* clean Ru(0001), reaction AlMe3 → C3H8Al* + H* (by C-H scission; AlMe3 = trimethylaluminium), 1.01 nm² cell, gas at 10 Pa: transition-state theory on rev-vdW-DF2//r²SCAN+rVV10 (remark: this method missed its lab check on sticking probabilities; a lower path may exist; other bonds change too; with estimated vibrations) lg(r$_{net}$ / s⁻¹) per site, competing pathways excluded, T = 150 °C 4.5, lg(r$_{net}$ / s⁻¹) per site, competing pathways excluded, T = 250 °C 4.4, lg(r$_{net}$ / s⁻¹) per site, competing pathways excluded, T = 350 °C 4.4, lg(r$_{net}$ / s⁻¹) per site, competing pathways excluded, T = 450 °C 4.4
* a-SiO$_{2}$ (4.1 OH/nm²), reaction Ru(acac)2(CO)2 → Ru(acac)2(CO)* + CO (Ru(acac)2(CO)2 = bis(acetylacetonato)dicarbonylruthenium) at a full inhibitor layer of acetic acid (bound by AcOH + OH* → C2H3O2* + H2O; 3.4 per nm²), 1.45 nm² cell, gas at 10 Pa: transition-state theory on ωB97M-V//r²SCAN+rVV10 (remark: not checked against measurements; an unconfirmed saddle; crowded by its periodic images; one patch of a glass that a learned potential made; the separated products may be too high; the slab has a lower form; with estimated vibrations) lg(r$_{net}$ / s⁻¹) per site, competing pathways excluded, T = 150 °C -11.3, lg(r$_{net}$ / s⁻¹) per site, competing pathways excluded, T = 250 °C -9.9, lg(r$_{net}$ / s⁻¹) per site, competing pathways excluded, T = 350 °C -8.9
* a-HfO$_{2}$ (6.7 OH/nm²), reaction Ru(tmm)(CO)3 → Ru(tmm)(CO)2* + CO (Ru(tmm)(CO)3 = tricarbonyl(trimethylenemethane)ruthenium) at a full inhibitor layer of bis(dimethylamino)dimethylsilane (bound by SiMe2(NMe2)2 + H* → SiC4H12N* + C2H7N; 1.7 per nm²), 1.19 nm² cell, gas at 10 Pa: transition-state theory on optB88-vdW//r²SCAN+rVV10 (remark: not checked against measurements; one patch of a glass that a learned potential made; with estimated vibrations) lg(r$_{net}$ / s⁻¹) per site, competing pathways excluded, T = 150 °C -16.4, lg(r$_{net}$ / s⁻¹) per site, competing pathways excluded, T = 250 °C -13.4, lg(r$_{net}$ / s⁻¹) per site, competing pathways excluded, T = 350 °C -11.3
* clean (100) surface of TiN, reaction Ru(EtCp)(dmpd) → Ru(dmpd)* + EtCp* (Ru(EtCp)(dmpd) = (2,4-dimethylpentadienyl)(ethylcyclopentadienyl)ruthenium) at a full inhibitor layer of ethanol (bound by EtOH → C2H5O* + ½ H2; 6.7 per nm²), less one molecule per cell,, 1.78 nm² cell, gas at 10 Pa: transition-state theory on optB88-vdW//r²SCAN+rVV10 (remark: not checked against measurements; a surface atom is drawn up, over an unknown barrier; from a constrained structure, not a true saddle; its electronic state is in doubt; the final products' energy is unknown; with estimated vibrations) lg(r$_{net}$ / s⁻¹) per site, competing pathways excluded, T = 150 °C -42.4, lg(r$_{net}$ / s⁻¹) per site, competing pathways excluded, T = 250 °C -34.5, lg(r$_{net}$ / s⁻¹) per site, competing pathways excluded, T = 350 °C -29.1